According to r2SCAN+D3(BJ), Kr [P6₃/mmc, no. 194] (at 4 GPa) has a harmonic mean of the directional hole effective masses of 1.266 m0.

According to rVV10, Nb₂MnS₄Se₂ [P3m1, no. 156] (FM) has a mean density of states in a window of roughly ±0.4 eV centred on EF of 0.626 states/eV per atom, a degree of spin polarisation around EF of -14.34 % and a maximum atom-resolved spin moment of 2.554 μ_B.

According to HISS, Sn₄Cu₂Ag [R3̄m, no. 166] has a volume per atom of 21 Å³/atom.

At the MACE-MPA-0 (machine-learned potential) level, Al₅Ag₂Ti [I4/mmm, no. 139] shows a stiffness matrix element C44 of 44.54 GPa, a polycrystalline Poisson's ratio ν (Hill average) of 0.295, a vL (polycrystal) of 5.357 km/s, a transverse acoustic velocity vT in polycrystalline form of 2.887 km/s and a ΘD (elastic) of 380.4 K.

According to HSE12s, CoCa₈ [Fm3̄m, no. 225] (-1.5% axial strain in the [110] direction) has a volume per atom of 39 Å³/atom.

At the HISS level, CH6F6N3As [R-3m] shows a computed Eg^dir of 6.296 eV.

At the vdW-DF-C09 level, La₆SiC₂I₆ [C2/m, no. 12] (remark: doubtful) shows a CBM effective mass of 0.52 m0.

According to PET-OMat-S (machine-learned potential), PtNiPb2O6 [R3] has a stiffness matrix element C44 of 35.57 GPa, a polycrystalline Poisson's ratio ν (Hill average) of 0.335, a vL (polycrystal) of 3.927 km/s, a transverse acoustic velocity vT in polycrystalline form of 1.956 km/s and a ΘD (elastic) of 277.8 K.